Calculated properties

r2SCAN meta-GGA gives Mg5CaP4 (P-3m1, #164) (temp. 600 K) a 3rd-order/2nd-order force ratio in percent for thermal displacements with classical statistics of 27, a percent of heat-carrying phonon scattering due to four-phonon processes of 23 and a percentage contribution of tunneling to thermal conductivity of 25.
r2SCAN meta-GGA predicts that LaInAs2O8 (I-4, #82) has a phonon contribution to the Helmholtz free energy (T = 50 K) of 70 meV atom⁻¹, a phonon contribution to the Helmholtz free energy (T = 100 K) of 69 meV atom⁻¹, a phonon contribution to the Helmholtz free energy (T = 200 K) of 59 meV atom⁻¹, a phonon contribution to the Helmholtz free energy (T = 298 K) of 42 meV atom⁻¹, a phonon contribution to the Helmholtz free energy (T = 600 K) of -45 meV atom⁻¹ and a phonon contribution to the Helmholtz free energy (T = 1000 K) of -215 meV atom⁻¹.